DFT results

iron nickel boride Fe3NiB4 (space group Pm) by SevenNet-0 (machine-learned potential) → min. optical phonon freq. at Γ (imag. as negative) 136.2 cm-1
wurtzite SiGe (space group P63mc) by GFN1-xTB (tight binding) → cell volume per atom 23.2 Å³ per atom
iron antimonate (space group Cmmm) by r²SCAN → largest on-site spin moment 3.943 Bohr magnetons
molybdenum tungsten nitride MoWN2 (space group P4/mmm), external pressure of 2.5 GPa by PET-MAD-S 1.6 (machine-learned potential) → cell volume per atom 10.1 Å³ per atom
cubic rubidium lead bromide (space group Pm-3m), lattice fixed to that of CsPbBr3 by GGA-PBEsol → bulk modulus K 21 GPa
strontium scandium cobalt oxide Sr2ScCoO5 (space group Ima2) by PBE+U → magnetization M 0.00 μB/atom
NaCl-type gadolinium monosulfide by GGA-PBEsol (remark: not the ground state) → ρ 7.464 g/cc, mean nearest-neighbour distance 2.762 angstrom, lattice parameter a 5.523 angstrom, ⟨d_NN⟩ (Gd site, 6-fold coordination) 2.762 angstrom; vs measured: density 7.26 g/cm³ (cubic), a = 5.565 Å (NaCl type, 298 K)
ruthenium cobalt platinum silicide RuCo2PtSi8 (space group P4/mmm) by RPBE → electronic DOS in a window of about ±0.4 eV centered on the Fermi energy 0.350 states/eV per atom
strontium zirconium hafnium oxide Sr2ZrHfO6 (space group I4/m), -1.5% (110) biaxial strain by GGA-PBEsol → elastic strain energy 7.838 meV/atom, direction-averaged in-plane stress σ_ip (positive for tension) -6.117 GPa
PbSiGe2 (space group R3m) by GGA-PBEsol → electronic DOS in a window of about ±0.2 eV centered on the Fermi energy 0.152 states/eV per atom, mean magnitude of the group velocity on the Fermi surface 6.016 10⁵ m/s
tin silicide SnSi5 (space group Imm2) by PET-OMAD-S (machine-learned potential) → Debye characteristic temperature from elastic data 412.9 K
Si3CGe2 (space group Cm), +2% biaxial strain in the (010) plane, other dimensions held by GGA-PBEsol (remark: doubtful) → elastic strain energy 9.668 meV/atom